Computed values

[GGA-PBEsol] Cs₂HfO₃ (Cmcm) (remark: without LO-TO splitting): ω_max(Γ) = 696 cm⁻¹
[SevenNet-0 (machine-learned potential)] Si2Ge3C (Cm) (remark: doubtful: it relaxed to a cell whose proportions differ from the given one's by over 8%; without LO-TO splitting): ω_max(Γ) = 669 cm⁻¹
[GGA-PBEsol] Ti₂WB₂ (P4/mbm) (remark: without LO-TO splitting): ω_max(Γ) = 675 cm⁻¹
[r²SCAN] Hf₃VFe₄ (P4/mmm) (remark: doubtful; without LO-TO splitting): ω_max(Γ) = 266 cm⁻¹
[GGA-PBEsol] Hf5C4N (R-3m) (remark: without LO-TO splitting): ω_max(Γ) = 685 cm⁻¹
[HSE12s] FePdAl₂ (P4/mmm) (remark: without LO-TO splitting): ω_max(Γ) = 436 cm⁻¹
[PET-OMat-S (machine-learned potential)] Mn₂CoAl₃ (P4/mmm) (remark: without LO-TO splitting): ω_max(Γ) = 365 cm⁻¹
[r²SCAN] FrCu₃S₂ (P3̄m1) (remark: without LO-TO splitting): ω_max(Γ) = 431 cm⁻¹